Calculated properties

Calculations on BaCdFSb (P4/nmm) with HSE06+D3 yield a formation energy of -1.99 eV per atom.
Calculations on Mg3Hg2Se5 (Cmc21) with r2SCAN+rVV10 yield a formation energy of -0.95 eV per atom.
Calculations on C12Co2N12Y2Zn (P1) (no spin) with r2SCAN meta-GGA yield a formation energy of -0.08 eV per atom.
Calculations on As2NiTi (Pnma) with r2SCAN meta-GGA yield a formation energy of -0.65 eV per atom.
Calculations on FeP18Sb18Sc35 (P3m1) with r2SCAN meta-GGA yield a formation energy of -1.33 eV per atom.
With r2SCAN meta-GGA, we obtain for PbTi3O7 (P21/m) a formation energy of -2.98 eV per atom.
With r2SCAN meta-GGA, we obtain for 2H-calcium digermanide a formation energy of -0.56 eV per atom.
Calculations on C11b Ni2Ta with r2SCAN meta-GGA yield a formation energy of -0.32 eV per atom.
Calculations on zirconium monogermanide (Fm-3m) with r2SCAN meta-GGA yield a formation energy of -0.86 eV per atom.
Calculations on Co2AlGe2 (P-3m1) with r2SCAN meta-GGA yield a formation energy of -0.17 eV per atom.
Calculations on orthorhombic lanthanum borate with HSE06 hybrid DFT yield a formation energy of -3.22 eV per atom.
Calculations on GaAlTe2 (P-6m2) with r2SCAN meta-GGA yield a formation energy of -0.46 eV per atom.